First-principles data

Ti3VC2Sb2 (space group P3m1) was studied in r2SCAN, where its N(E) within ~0.2 eV of E_F equals 0.482 states/eV per atom. Nb3TiC2N2 (space group Pmm2) (on the lattice of Nb3VC2N2) was studied in mBEEF, where its N(E) within ~0.2 eV of E_F equals 0.347 states/eV per atom.